compound; symmetry; system; functional; remark; ionization energy [eV]
InTe; #160; free-standing 2D crystal, 2-layer; HSE06@PBE; -; 5.24
Bi5SbSeTe8; Cm; sheet, 1 layer; r²SCAN+rVV10; -; 5.41
Hf3Se5Te; -; free-standing 2D crystal; DFT (PBE); -; 5.11
ordered Sn0.5Si0.5O2(010) surface; #65; t_film = 12.8 Å; DFT-LDA; -; 7.58
MoS6W2; #8; free-standing 2D crystal, 2-layer; rev-vdW-DF2; doubtful; 5.63
ordered Sb2Se1.5Te1.5; #6; free-standing 2D crystal, 2-layer; PBE+D3; doubtful; 5.19
w-BN; P63mc; (10-10) surface, 11.1 Å film; DFT (PBE); -; 6.43
LiP5(100) surface; #33; t_film = 5.2 Å; HSE06@PBE; -; 4.95
ordered Cd0.4Zn0.6S0.6Te0.4(11-20) surface; #160; t_film = 6.1 Å; PBE+D3; -; 5.57
AlAs2In2Sb(010) surface; #44; t_film = 8.6 Å; DFT (PBEsol); -; 4.70
CdI2-type I2Mg; -; free-standing 2D crystal, 1 layer thick; HSE06@PBE; -; 6.99
Bi2GeS2Te2; -; free-standing 2D crystal; DFT (PBEsol); doubtful; 5.25